3C-CSi in F-43m, substitutional chlorine on the carbon site, 3C polytype, charge +2, spin 1/2, about Td symmetry, nucleus: C with 4 Si at 1.87 to 1.89 Å, 3.57 Å from the atom with the most spin, mean of 6 alike by DFT-HSE06 (remark: the cell is far too small for this state) -> isotropic HFCC for ¹³C 18.3 MHz, ¹³C anisotropic hyperfine parameter b (A∥ = a + 2b) -0.04 MHz, site spin magnetisation (Voronoi-cell integration) 0.003 electrons, PAW-sphere s spin population of the atom 0.002 electrons